Relaxed structures from a DFT study of a recoiling Ga atom in InGaAs2; CuAu-ordered zinc blende structure, bonded to 4 As, 144-atom cell at 0 K, 12° from pointing at a bonded neighbour, on a line that passes 0.5 Å from the As atom 2.4 Å ahead

They can include metastable forms, forms that only their symmetry keeps from distorting, and reference structures, such as a clean host or a free molecule. Many lattices were held, and may come from another functional. Learned potentials proposed many of the starting structures, and made any amorphous part.

A supercell after a recoil (72 As, 36 Ga and 36 In atoms), relaxed in r2SCAN:
144
Lattice="12.4592 0 11.8422 0 12.4592 11.8422 -12.4592 0 11.8422" pbc="T T T"
In 0.016 4.057 6.001
As -4.114 1.955 7.548
As 4.218 1.983 7.536
As 0.054 1.99 7.599
As 0.047 6.144 7.579
Ga -6.201 1.871 8.882
Ga -2.047 1.961 8.926
Ga 2.144 1.982 8.928
Ga 6.256 2.243 8.921
Ga -2.021 6.116 8.934
Ga 2.117 6.146 8.944
As -2.023 8.23 10.246
As 6.268 0.245 10.285
As -6.177 3.865 10.285
As -2.022 4.042 10.294
As 2.118 4.062 10.295
As 6.251 4.217 10.346
As 2.095 8.239 10.289
In -8.278 4.124 11.818
In -4.108 4.075 11.862
In 0.045 4.057 11.904
In 4.165 4.055 11.918
In 8.343 4.07 11.914
In 0.027 8.246 11.892
In 4.159 8.199 11.888
In 0.017 12.371 11.895
In -3.984 8.29 11.952
As -8.301 2.004 13.458
As -4.119 1.979 13.484
As -0.023 1.962 13.475
As 4.158 1.963 13.497
As 8.354 1.994 13.51
As 4.164 6.141 13.508
As -4.137 6.156 13.459
As 0.025 6.158 13.474
As 0.067 10.316 13.519
Ga -6.217 2.443 14.596
Ga 2.052 1.961 14.823
Ga 6.254 1.967 14.84
Ga -6.205 6.227 14.839
Ga -2.054 6.16 14.831
Ga -10.344 1.969 14.897
Ga -2.061 1.974 14.902
Ga 10.444 1.992 14.854
Ga 6.248 6.065 14.856
Ga 2.086 6.165 14.867
Ga 2.117 10.318 14.928
Ga -1.986 10.369 14.922
As 2.019 4.04 16.147
As 6.244 4.011 16.221
As -10.388 4.061 16.226
As -2.058 4.086 16.2
As 10.432 4.064 16.204
As -2.032 8.234 16.203
As -6.208 8.264 16.213
As -6.205 4.18 16.261
As 6.24 8.1 16.294
As 2.123 8.227 16.255
As -1.922 12.422 16.277
As 2.371 12.385 16.289
In 4.087 3.954 17.704
In 8.356 4.022 17.778
In -8.328 4.066 17.824
In -4.093 4.054 17.833
In 0.004 4.078 17.821
In -8.308 8.208 17.785
In -4.112 8.21 17.785
In 0.025 8.219 17.823
In 4.681 12.342 17.775
In -4.087 12.359 17.772
In 0.202 12.393 17.832
In 4.164 8.184 17.927
In 8.325 8.224 17.895
As 4.11 5.967 19.307
As 8.342 10.403 19.335
As 4.162 1.945 19.389
As -4.178 1.959 19.367
As -0.006 2.002 19.424
As -0.004 6.148 19.421
As 8.39 6.071 19.386
As -8.283 6.154 19.405
As -4.145 6.152 19.401
As -8.292 10.282 19.38
As -4.121 10.287 19.376
As 0.051 10.307 19.406
As 4.291 10.312 19.462
Ga 6.306 5.816 20.671
Ga -6.206 10.262 20.722
Ga -2.054 10.299 20.747
Ga 10.397 10.337 20.738
Ga -2.098 1.977 20.753
Ga 2.096 1.982 20.765
Ga -2.08 6.138 20.774
Ga -6.214 6.206 20.769
Ga 2.097 6.163 20.758
Ga -10.35 10.313 20.759
Ga 2.136 10.318 20.767
Ga 6.399 10.622 20.814
As 5.197 7.692 21.488
As -2.07 4.055 22.131
As 2.078 4.074 22.119
As -2.116 8.226 22.122
As -6.233 8.251 22.134
As 1.962 8.26 22.144
As -6.212 12.298 22.096
As -10.357 12.374 22.148
As -2.06 12.353 22.143
As 2.119 12.378 22.145
As 10.394 12.378 22.143
As 6.363 9.346 22.835
In 0.015 4.065 23.735
In -4.167 8.198 23.727
In 0.028 12.348 23.726
In 4.218 12.343 23.724
In -8.252 12.367 23.71
In -4.166 12.366 23.701
In 8.312 12.388 23.742
In 3.996 8.143 23.81
In -0.082 8.259 23.753
As 0.06 1.983 25.336
As -0.003 6.155 25.324
As -8.291 10.303 25.346
As -4.125 10.307 25.344
As -4.129 6.148 25.354
As 4.147 6.091 25.392
As -0.03 10.316 25.38
As 4.107 10.292 25.372
As 8.429 10.362 25.426
Ga -6.206 9.852 26.486
Ga 2.055 6.135 26.718
Ga -2.05 6.162 26.719
Ga 2.062 10.347 26.739
Ga 6.254 10.318 26.659
Ga -2.076 10.337 26.778
As -2.081 8.23 28.098
As 2.064 8.226 28.056
As -2.33 12.404 28.135
As 1.972 12.401 28.103
As 6.247 12.367 28.056
In -4.724 12.402 29.493
In 4.124 12.352 29.618
In 0.012 8.225 29.672
In -0.155 12.398 29.667
As 0.022 10.315 31.25
